At the HSE06 level, a (0 1 0) slab of PtAg intermetallic (Pmmn, no. 59) (4.7 Å film) shows a calculated energy band gap of 0.00 eV.
At the r²SCAN level, neutral interstitial O in vanadium aluminum oxide VAl<sub>4</sub>O<sub>7</sub> (Cmcm, no. 63) (24-atom cell, from the pure elements) shows a defect formation enthalpy ΔH<sub>f</sub> of -2.48 eV.
At the HSE06 level, a thin film exposing the (10-11) face of yttrium disilicide (about 8 Å thick, with Ga for the outermost Si) shows a calculated energy band gap of 0.00 eV.
At the mTASK level, a (10-10) film of MgCd2S3 (about 10 Å thick ({211} on the underlying cubic axes), with Hg for the outermost Cd) shows a calculated energy band gap of 1.19 eV.
At the HSE06 level, an Ag atom occupying a Cu lattice site (next to 8 Al, 1 Cu and 5 Ir) in Ir<sub>2</sub>Ni<sub>3</sub>Cu<sub>3</sub>Al<sub>8</sub> intermetallic (P4mm, no. 99) (1 in 6) shows an average DOS within approximately ±0.4 eV of the Fermi level of 0.258 states/eV per atom.
According to HISS, a (0 1 0) slab of silver chromium gallium fluoride Ag<sub>2</sub>CrGaF<sub>8</sub> (Cmmm, no. 65) (3.8 Å film) has a largest local spin magnetic moment μ<sub>spin</sub> of 2.593 μ_B.
At the PBEsol level, a (0 1 0) slab of sodium gold iodide NaAuI<sub>3</sub> (C2/m, no. 12) (8.1 Å film) shows a calculated E<sub>g</sub> (direct) of 1.078 eV.
According to PBEsol, a P atom occupying a C lattice site (next to 6 Zr) in ordered Hf<sub>0.25</sub>Zr<sub>0.75</sub>C (R-3m, no. 166) (1 in 16) has a substitution energy E<sub>sub</sub> of 0.05 eV.
At the HSE06 level, the (100) surface of KNa2VO4 (I-42m) (11.5 Å film) shows an IP of 7.05 eV.
According to r²SCAN, a neutral Mg-on-In antisite (site 1 of 2) in MgRh<sub>4</sub>In<sub>3</sub> intermetallic (I4/mmm, no. 139) (32-atom cell, from the pure elements) has a defect formation enthalpy ΔH<sub>f</sub> of 0.10 eV.
At the r²SCAN+SOC level, a neutral Mg-site vacancy (next to 4 In and 4 Mg) in Ca<sub>3</sub>Mg<sub>3</sub>In<sub>8</sub> intermetallic (C2/m, no. 12) (28-atom cell, from the pure elements) (remark: doubtful: it includes the strain energy of another functional's geometry) shows a defect formation enthalpy ΔH<sub>f</sub> of 0.79 eV.
At the r²SCAN level, a Pb atom occupying an In lattice site (site 3 of 6) in In<sub>6</sub>AlAs<sub>4</sub>Sb<sub>3</sub> (Cm, no. 8) (1 in 18) shows a lattice parameter a of 7.689 Å, a length of lattice vector b of 4.440 Å, a cell parameter along the c axis of 25.41 Å, a ⟨d⟩ from the doped site to its 4 NNs of 2.804 Å and a per-atom volume change ΔV/V<sub>0</sub> of 1.014 %.